Computed values

Compound; Space group; Theory; Lowest optical phonon frequency at Γ (imaginary shown as negative) [cm⁻¹]
monoclinic LiSeSbS; Pm; rev-vdW-DF2; 65.24